Calculated properties

Formula, Space group, Functional, Maximum eigenvalue of the hole effective-mass tensor [m₀], VB1–VB2 splitting at the VBM [eV], Closest approach in energy of the next band to the lowest conduction band in the vicinity of the CBM [eV], Minimum splitting between the top two valence bands near the VBM [eV]
Sn3O4, P2_1/c, r2SCAN+rVV10, 2.11, 0.17, 0.52, 0.00